Simulation summary

crystal & space group & system & theory & remark & result \\
\hline
gaseous NbFCl3 & - & name: trichlorofluoroniobium & ωB97X-D3(BJ) & - & lowest Hirshfeld spin population on a single Cl atom 0.04; maximum Hirshfeld spin population ρs(Cl) 0.07 \\
tetragonal P42/nmc phase of Hf0.5Zr0.5O2 with 1.56% of the O sublattice left vacant without charge compensation & - & epitaxially strained to the (111) plane of the polar phase at -2% biaxial strain, in its own lowest-energy orientation, single Hf16Zr16O63 SQS & r2SCAN+rVV10 & the tetragonal cell is distorted, and is tetragonal only on average & mean qB(Hf) 2.73 e; mean qB(Zr) 2.61 e; mean qB(O) -1.36 e \\
CH3NCH adsorbed on Ni-terminated δ-Ni2Si(100) (axes b < a < c) & - & - & RPBE//rev-vdW-DF2 & the same calculation in rev-vdW-DF2 missed its lab check & formation energy E_f with respect to gaseous CH4, NH3 and H2 2.80 eV \\
hydroxylated β-Ga2O3(010) with a terminal-OH coverage of 5.8 per nm² and a bridging-OH coverage of 5.8 per nm² & - & reaction O-H* + Si2Cl6 → O-Si(SiCl3)Cl2* + HCl (first ligand exchange; SiCl3 = trichlorosilyl), 1.37 nm² surface cell & r2SCAN+rVV10 & not checked against measurements & precursor-state adsorption energy before reaction (negative = bound) -0.88 eV; reaction energy ΔE, separated reactants → separated products -0.85 eV; energy of the adsorbed products relative to the separated reactants, before desorption -1.19 eV; desorption energy of the gas-phase product 0.34 eV \\
yttrium aluminum nitride (YAl3N4) & No. 8 & C_Y, atomically ordered alloy & r2SCAN with HSE06 band edges & a further charge may be stable; this method missed its lab check & most positive thermodynamically stable charge state 1 e; minimum stable charge q_min -1 e \\
zinc blende Si0.5Ge0.5 & No. 216 & C_i, atomically ordered alloy, net magnetization 0 μB/cell (q = 0), 1 μB/cell (q = -1) & DD-r2SCAN & such values missed their lab check & structural relaxation energy of the q = 0 state from the atomic positions of the q = -1 state 0.15 eV; Huang-Rhys parameter for charge state 0, from the relaxed geometry of charge state -1 9.8; effective phonon energy at charge 0, 0/-1 configuration coordinate 16 meV; structural relaxation energy of the q = -1 state from the atomic positions of the q = 0 state 0.06 eV; Huang-Rhys parameter for charge state -1, from the relaxed geometry of charge state 0 5.0; effective phonon energy at charge -1, 0/-1 configuration coordinate 12 meV \\
low-cristobalite SiO2 (101) facet terminated by single silanols at 4.9/nm² & - & Hf atom (in AlCl3HHfO2; bonded to O and 3 Cl, and to O of the surface) of the adsorbed product of the step Al-O-H* + HfCl4 → Al-O-HfCl3* + HCl (earlier: AlMe3 monomer binds at O-H and loses Me as CH4, then H2O replaces the grafted group's Me with OH, releasing CH4 (twice)), 0.61 nm⁻² coverage & r2SCAN ΔSCF on r2SCAN+rVV10 geometries & its lab check passed, but had no case like this; its calibration, in a metal, may not carry over; the product may have lower forms; less sure for a transition metal in a compound & Hf 4f7/2 BE (vs. E_vac of the adsorbate-free surface, one-point calibration to experiment) 22.90 eV \\
an extra K atom in amorphous sp²-bonded BN & - & Fermi level at mid-gap & r2SCAN meta-GGA & not checked against measurements; the glass is a bond-switching model; the guest binds to a flaw of the glass in some cells & charge state with the lowest formation energy 1 e \\
the reaction SiCl2N(CH3)2* → N(CH3)2* + SiCl2* on Si-terminated NiSi2(111) & - & - & harmonic transition-state theory on RPBE//rev-vdW-DF2 & - & log10 of the forward rate coefficient in s⁻¹ at 200 °C 3.3; log10 of the forward rate coefficient in s⁻¹ at 300 °C 4.7; log10 of the forward rate coefficient in s⁻¹ at 400 °C 5.7; log10 of the backward rate constant in site⁻¹ s⁻¹ at 300 °C and unit coverages 5.4 \\
low-density non-crystalline InGaZnO4 (mass density 5.53 g/cm³) & - & In atom (with a share of the trapped electrons; neighbours O at 2.05, 2.14 and 2.18 Å; nearest metal In at 2.93 Å; 2.65 Å from the defect) at an O vacancy holding one H (charge -1; as H on metal; the missing O was bonded to 3 In and 1 Ga; nearest metals Ga at 2.0 Å, In at 2.2 Å, In at 2.3 Å, In at 2.7 Å and In at 3.0 Å) & r2SCAN meta-GGA & not checked against measurements; a learned potential made the glass; metals trap two of the electrons, and in HSE06 such forms are almost never as stable as charge +1; without the cell's charged background, about 0.2 eV higher per unit of positive charge; with the core hole its sign may differ & initial-state In 1s binding energy relative to the average for indium in the defect-free film 0.23 eV; initial-state In 1s core-level binding energy shift relative to the same atom in the defect-free structure 0.19 eV \\
gas-phase reaction Hf(NMe2)4(NHMe2) → Hf(NMe2)4 + HNMe2 & - & - & r2SCAN-D4//PBE0-D3(BJ) & not checked against measurements & DH_298 (bond dissociation enthalpy) 54.8 kJ mol⁻¹ \\
substitutional F on the O site in amorphous In-Zn-O (In:Zn = 5:1) & - & avg. over sites & HSE06 hybrid DFT & a learned potential made the glass; not checked against measurements; the sites that gave a value needn't be typical & O vacancy filling energy relative to ½F2 (q = +2 empty, q = +1 filled, EF at the CBM, negative if exothermic) -3.89 eV; O vacancy filling energy relative to ½F2 (q = 0 empty, q = +1 filled, EF at the CBM, negative if exothermic) -5.05 eV \\